First-principles data

the a-Al2O3–Pt3Re interface was studied in r²SCAN with HSE06 band edges (remark: a learned potential made the glass; doubtful), where its Schottky barrier height for holes equals 3.11 eV.
tantalum carbide (100)/single-layer bismuth selenide was studied in r²SCAN+rVV10 with HSE06 band edges (remark: the sheet didn't stay whole; this method failed a lab check: a barrier's change between two contacts, against spectra), where its Schottky barrier height for holes equals 1.85 eV.
Within r²SCAN with HSE06 band edges, the a-ZrO2–AlCa interface (remark: a learned potential made the glass; doubtful) is found to have a Schottky barrier height for holes of 4.34 eV.
the a-ZrO2–Hf3Pt interface was studied in r²SCAN with HSE06 band edges (remark: a learned potential made the glass; doubtful), where its Schottky barrier height for holes equals 4.24 eV.
Within r²SCAN with hybrid band edges, a film of a-BaTiO3 on gallium nitride (remark: a learned potential made the glass) is found to have a valence band discontinuity (hole barrier) of 0.831 eV.
a film of a-Ba2Y2O5 on 4H-SiC was studied in r²SCAN with hybrid band edges (remark: a learned potential made the glass), where its valence band discontinuity (hole barrier) equals 1.88 eV.